Simulation summary

trigonal Cd2 Hg3 Te6 Zn1 in #156, point defect Cd(Hg)[0] (site 2 of 3), pure-element reservoirs, 36-atom supercell by r²SCAN (remark: doubtful) → formation energy E_f -0.7 eV
hexagonal Pb1 S1 Se1 Zn1 in #186, (10-10)-oriented surface, film 10.2 angstroms in thickness by GGA-PBE → conduction band minimum below the vacuum level 4.0 eV
orthorhombic calcium dicarbide (CaC2) in #63, (001)-oriented surface, film 4.8 angstroms in thickness by DFT-LDA → surface formation energy 2.1 J m-2
M'-type yttrium orthotantalate, (010)-oriented surface, film 16.6 angstroms in thickness by GGA-PBE → ⟨dNN⟩ 1.974 angstrom, film thickness t from the outermost nuclear positions 15.66 angstrom, minimum atomic pair distance r_min 1.849 angstrom
rhombohedral Nb1 P1 S2 Sc1 in #160, atomically thin sheet, layer count 2 by PBE+D3(BJ) (remark: doubtful) → vacuum work function 6.3 eV
tetragonal Co3 Cu3 Fe1 Nb1 in #115, point defect Zn(Co) (next to 4 Co, 4 Cu and 4 Nb), dopant: Zn, 16.7% by GGA-PBE → near-Fermi-level density of states (DOS, window half-width ≈ 0.4 eV) 0.890 states/eV per atom, spin polarization ratio near the Fermi energy -30.39 %, net μ_spin per cell 7.901 Bohr magnetons, maximum site-projected spin moment 2.761 Bohr magnetons
orthorhombic Pb2 S3 Sn1 in #71, (010)-oriented surface, film 8.8 angstroms in thickness by GGA-PBEsol → conduction band minimum below the vacuum level 3.6 eV
Ga2S2Te in I41md, (100) surface, 14.5 Å film by HSE06@PBE → conduction band minimum below the vacuum level 3.1 eV